[r2SCAN] B3 calcium selenide: lattice constant a = 6.559 Å, density = 2.802 g/cm³, mean distance to the nearest neighbour = 2.840 Å, mean distance from Ca to its 4 nearest neighbours = 2.840 Å [measured: CaSe (cubic, Fm-3m): density 3.8 g/cm³ (298 K)]
[HSE06] CsRbPtC2 in P3m1, #156: lattice constant a = 5.581 Å, lattice constant c = 5.225 Å, density = 5.154 g/cm³, mean distance to the nearest neighbour = 2.207 Å, mean distance from Rb to its 9 nearest neighbours = 3.499 Å
[r2SCAN] SbAsP6 in R3, #146: lattice constant a = 8.203 Å, lattice constant c = 9.083 Å, density = 3.600 g/cm³, mean distance to the nearest neighbour = 2.290 Å
[r2SCAN] ordered Hf0.5Zr0.5Ni2 in F-43m, #216: lattice constant a = 6.890 Å, density = 10.25 g/cm³, mean distance to the nearest neighbour = 2.573 Å
[HSE06] Zr2Pt2GaSb in I-42d: lattice constant a = 6.273 Å, lattice constant c = 12.53 Å, density = 10.29 g/cm³, mean distance to the nearest neighbour = 2.679 Å, shortest distance from Ga to its first shell of neighbours = 2.701 Å, longest distance from Ga to its first shell of neighbours = 2.701 Å
[r2SCAN] Cd2Sn2As2BiSb in C2, #5: lattice constant a = 14.21 Å, lattice constant b = 6.302 Å, lattice constant c = 6.456 Å, density = 6.079 g/cm³, mean distance to the nearest neighbour = 2.712 Å, β of the conventional cell = 117.0 °
[r2SCAN] La5ScIn2N2 in I4/mmm, #139: lattice constant a = 7.258 Å, lattice constant c = 9.699 Å, density = 6.481 g/cm³, mean distance to the nearest neighbour = 2.657 Å
[r2SCAN+D3(BJ)] antimony selenide in C2/m, #12: lattice constant a = 6.973 Å, lattice constant b = 4.023 Å, lattice constant c = 9.941 Å, density = 5.884 g/cm³, mean distance to the nearest neighbour = 2.827 Å, mean distance from Sb to its 6 nearest neighbours = 2.887 Å [measured: Sb2Se3 (orthorhombic, Pnma): density 5.81 g/cm³ (298 K)]